Simulation summary

Crystal	Space group	System	Theory	Remark	Result
Ga₀.₂₅Al₀.₇₅N	P6₃mc, No. 186	random substitutional alloy	r2SCAN	-	energy of formation -1.4 eV/atom
YCu2O4	C2/c	neutral O vacancy, site 8f at 0.21 0.42 0.1, O-rich	r2SCAN	-	defect formation energy 2.6 eV
(0 1 1) Rh₂GeSb surface	Pmc2₁, No. 26	outermost layer Sb, subsurface RhSb	r2SCAN	-	work function 4.8 eV
monoclinic ZrO₂	P2₁/c, No. 14	Cuᵢ	DD-RSH-CAM	further charges may be stable	zero phonon line (hole capture at charge +1) 3.85 eV; relaxation energy (hole capture at charge +1) 1.99 eV; mean phonon energy (hole capture at charge +1) 46 meV; classical barrier to nonradiative capture (hole capture at charge +1) 0.44 eV; emission peak if radiative (hole capture at charge +1) 1.86 eV; emission width at 300 K (hole capture at charge +1) 0.85 eV